- Bi_1 on W(100): RPBE (remark: the same calculation in r2SCAN+rVV10 missed its lab check on metal adatoms) adatom adsorption energy E_ads (gas-phase atom as zero, negative if bound) -4.160 eV
- α-cristobalite SiO2(101) at a hydroxyl coverage of 4.9 nm⁻² (one OH per silanol Si), reaction O-GaEt2* + H2O2 → O-GaEt(OOH)* + C2H6 (co-reactant's ligand exchange; following O-H* + GaEt3 → O-GaEt2* + C2H6; the grafted Ga is bonded to one O and one OH of the surface), in-plane supercell area of 1.63 nm²: rev-vdW-DF2//r2SCAN+rVV10 (remark: not checked against measurements; includes a rearrangement of the surface) reactant adsorption energy (negative if bound) -0.76 eV